Computed values

Formula & System & Theory & Remark & Result \\
\hline
Si dangling bond (backed by three Si) near the interface of HfO2/nitrided SiO2 on Si(001) & 1.1 Å into the Si from interface 1, the upper (001) face of Si against SiO2 & HSE & one site in one model; this method failed its lab check & vertical charge transition level above the Si VBM (charge +1 → 0) 0.56 eV; Franck-Condon relaxation energy in charge state 0 after the vertical transition from +1 0.15 eV; vertical charge transition level above the Si VBM (charge 0 → +1) 0.07 eV; Franck-Condon relaxation energy in charge state +1 after the vertical transition from 0 0.34 eV; ΔQ (+1/0) 2.9 amu^½ Å \\
silicon vacancy near the interface between SiO$_2$ and Si(001) in model 3 & 3.3 Å into the Si from interface 2, at a site bonded to 4 Si & HSE & one site in one model; one charge is only metastable; a nearby site is lower; a lower state of another sort isn't counted; includes a wider rearrangement of the stack; the defect moves or rebonds away from this site; this method missed its lab check; includes rebonding & vertical charge transition level above the Si VBM (charge -1 → 0) 0.68 eV; Franck-Condon relaxation energy in charge state 0 after the vertical transition from -1 0.55 eV; ΔQ (0/-1) 12.0 amu^½ Å \\